When HgMnS2 (Pna21) (transition: Néel) is calculated with HSE06 fit to orders, Monte Carlo, the T_N from exchange constants fitted to HSE06 energies of spin configurations is 193 K.
When CuFe₂O₂F₄ (P4₂/mnm) (transition: Néel) is calculated with HSE06 fit to orders, Monte Carlo, the T_N from exchange constants fitted to HSE06 energies of spin configurations is 207 K.